Computed values

Compound	Method	Remark	Energy change of the surface reaction, each species adsorbed on its own [eV]
reaction AlCpCl* → Al(Cp)* + Cl* on Al-terminated NiAl(100)	optB88-vdW//rev-vdW-DF2	this method puts whole depositions too far uphill; an adsorbate's ring lies on the surface, and has nearly left its metal	-0.11